Computed values

Formula	Case	Functional	Remark	Net s spin on the atom (in its PAW sphere) [electrons]	Net p spin on the atom (in its PAW sphere) [electrons]	Net d spin on the atom (in its PAW sphere) [electrons]
a-InGaZnO$_4$ cooled at a rate of 270 × 10¹² K/s	Zn atom (neighbours O at 1.93, 1.94, 2.03 and 2.19 Å; nearest metal Ga at 2.87 Å; 2.46 Å from the defect) at an O vacancy (charge +1; the missing O was bonded to 1 In and 3 Zn; nearest metals In at 1.8 Å, Zn at 2.2 Å, Zn at 2.4 Å, Zn at 2.5 Å and Ga at 3.5 Å)	LAK on r2SCAN geometries	a learned potential made the glass; it may ionize in a larger cell; this form is never the stable one in HSE06	0.004	0.006	0.011